Simulation summary

K3AuTe2 (R-3c) | r2SCAN meta-GGA | high-frequency dielectric constant ε∞: 3.95
monoclinic zinc tungsten oxide | r2SCAN meta-GGA | high-frequency dielectric constant ε∞: 4.94
CsTlWO4 (P-1) | r2SCAN meta-GGA | high-frequency dielectric constant ε∞: 3.40 | lowest optical phonon frequency at Γ: 29 cm-1 | highest phonon frequency at Γ with the non-analytical term correction: 926 cm-1
α-quartz beryllium difluoride | r2SCAN meta-GGA | high-frequency dielectric constant ε∞: 1.83
Na2LiAlF6 (R-3) | r2SCAN meta-GGA | high-frequency dielectric constant ε∞: 1.90 | min. optical phonon freq.: -28 cm-1 | highest phonon frequency at Γ with the non-analytical term correction: 703 cm-1
HfBiSbO6 (P312, trigonal) | r2SCAN meta-GGA | high-frequency dielectric constant ε∞: 4.75 | min. optical phonon freq.: 86 cm-1 | highest phonon frequency at Γ with the non-analytical term correction: 674 cm-1
SrZrO3 (Pnma) | r2SCAN meta-GGA | high-frequency dielectric constant ε∞: 4.25 | lowest optical phonon frequency at Γ: 95 cm-1 | highest phonon frequency at Γ with the non-analytical term correction: 787 cm-1 | average frequency ω_avg of the polar lattice vibrations: 164 cm-1
ZrURb2O6 (Fm-3m, cubic) | DFT-LDA | high-frequency dielectric constant ε∞: 5.22 | lowest optical phonon frequency at Γ: 118 cm-1 | highest phonon frequency at Γ with the non-analytical term correction: 821 cm-1 | average frequency ω_avg of the polar lattice vibrations: 244 cm-1
bismuth tetrathiophosphate (P-1, triclinic) | r2SCAN meta-GGA | high-frequency dielectric constant ε∞: 6.69
bismuth trioxide (P-42_1c, tetragonal) | r2SCAN meta-GGA | high-frequency dielectric constant ε∞: 5.97
HgPb2O2F2 (C2/m, monoclinic) | r2SCAN meta-GGA | high-frequency dielectric constant ε∞: 4.20
Th2SiO6 (C2) | r2SCAN meta-GGA | high-frequency dielectric constant ε∞: 4.00
scandium orthovanadate (P2/c, monoclinic) | r2SCAN meta-GGA | high-frequency dielectric constant ε∞: 6.06
ZnNa6S4 (P6_3mc, hexagonal) | r2SCAN meta-GGA | high-frequency dielectric constant ε∞: 3.62
NaNbO3 (R3c) | r2SCAN meta-GGA | high-frequency dielectric constant ε∞: 4.78 | min. optical phonon freq.: 101 cm-1 | highest phonon frequency at Γ with the non-analytical term correction: 916 cm-1 | Na vibrational wavenumber (in phase with its own images): 188 cm-1
ordered Rb0.5Na0.5MgF3 (Cmc2_1, orthorhombic) | r2SCAN meta-GGA | high-frequency dielectric constant ε∞: 2.01 | min. optical phonon freq.: 37 cm-1 | highest phonon frequency at Γ with the non-analytical term correction: 570 cm-1 | Na vibrational wavenumber (in phase with its own images): 126 cm-1
Rb2GeBr2Cl2 (I4/mmm) | r2SCAN meta-GGA | high-frequency dielectric constant ε∞: 4.78
Ca4BiSbO (I4mm) | r2SCAN meta-GGA | high-frequency dielectric constant ε∞: 8.12 | lowest optical phonon frequency at Γ: 71 cm-1 | highest phonon frequency at Γ with the non-analytical term correction: 375 cm-1 | average frequency ω_avg of the polar lattice vibrations: 130 cm-1
ZnIBr3 (Fddd, orthorhombic) | r2SCAN meta-GGA | high-frequency dielectric constant ε∞: 4.20
W3Y2Cs2O13 (P6_3/mmc, hexagonal) | r2SCAN meta-GGA | high-frequency dielectric constant ε∞: 2.85 | lowest optical phonon frequency at Γ: -76 cm-1 | highest phonon frequency at Γ with the non-analytical term correction: 1001 cm-1
Bi3LaS6 (Pmc2_1, orthorhombic) | r2SCAN meta-GGA | high-frequency dielectric constant ε∞: 10.12
RbB2F7 (C2, monoclinic) | r2SCAN meta-GGA | high-frequency dielectric constant ε∞: 1.73
La2CN3Cl (Cmmm, orthorhombic) | r2SCAN meta-GGA | high-frequency dielectric constant ε∞: 4.73 | lowest optical phonon frequency at Γ: 66 cm-1 | highest phonon frequency at Γ with the non-analytical term correction: 2164 cm-1 | average frequency ω_avg of the polar lattice vibrations: 121 cm-1
Zr2GaLu3F20 (P1, triclinic) | r2SCAN meta-GGA | high-frequency dielectric constant ε∞: 2.22 | lowest optical phonon frequency at Γ: 41 cm-1 | highest phonon frequency at Γ with the non-analytical term correction: 660 cm-1
Ga2SrSiS6 (P1, triclinic) | r2SCAN meta-GGA | high-frequency dielectric constant ε∞: 5.20
Rb2NaZn3P3 (P-62m) | r2SCAN meta-GGA | high-frequency dielectric constant ε∞: 7.12 | min. optical phonon freq.: 31 cm-1 | highest phonon frequency at Γ with the non-analytical term correction: 377 cm-1 | Na vibrational wavenumber (in phase with its own images): 91 cm-1
Zr3La2O9 (P-1, triclinic) | r2SCAN meta-GGA | high-frequency dielectric constant ε∞: 4.66 | lowest optical phonon frequency at Γ: 84 cm-1 | highest phonon frequency at Γ with the non-analytical term correction: 742 cm-1 | average frequency ω_avg of the polar lattice vibrations: 198 cm-1
Mg9Se8I2 (P-3m1, trigonal) | r2SCAN meta-GGA | high-frequency dielectric constant ε∞: 5.44
Cd2At2I2O12 (P2_1, monoclinic) | r2SCAN meta-GGA | high-frequency dielectric constant ε∞: 4.65
PbBi2Po2S2 (R-3m) | r2SCAN meta-GGA | high-frequency dielectric constant ε∞: 20.37
Pd2NaS3 (P6_3mc, hexagonal) | r2SCAN meta-GGA | high-frequency dielectric constant ε∞: 10.52
AcLaF6 (Pm-3, cubic) | r2SCAN meta-GGA | high-frequency dielectric constant ε∞: 2.94 | lowest optical phonon frequency at Γ: 103 cm-1 | highest phonon frequency at Γ with the non-analytical term correction: 512 cm-1